Computed values

HSE06 hybrid DFT gives a substitutional Ba impurity at the Zr site (Ba_Zr) in baddeleyite (ZrO2) (charge -1, spin 1/2, about C1 symmetry, nucleus: O with 1 O at 2.05 Å and 4 Zr at 2.14 to 2.74 Å, with the most spin) (remark: this charge is never the stable one) an isotropic ¹⁷O hyperfine constant A_iso of -84.9 MHz, an anisotropic ¹⁷O hyperfine coupling constant b (A∥ = a + 2b) of -84.5 MHz, a CQ(¹⁷O) of -7.52 MHz, a quadrupole asymmetry parameter of 0.09, a site spin magnetisation (Voronoi-cell integration) of 0.518 electrons and an atomic s spin population ρs (PAW sphere) of 0.014 electrons.
r2SCAN on HSE06 geometries gives a pair made of a substitutional F impurity at the O site and a substitutional F impurity at the O site (F_O–F_O) in alpha-Al2O3 (charge +1, spin 1/2, about C2 symmetry, nucleus: O with 4 Al at 1.80 to 1.99 Å, 1.8 Å from the atom with the most spin, mean of 2 alike, the lower in isotropic coupling's size of 2 such) (remark: this charge is never the stable one; in a test radical the isotropic part was over 25% off the all-electron value) an isotropic ¹⁷O hyperfine constant A_iso of -8.69 MHz and an anisotropic ¹⁷O hyperfine coupling constant b (A∥ = a + 2b) of -0.90 MHz.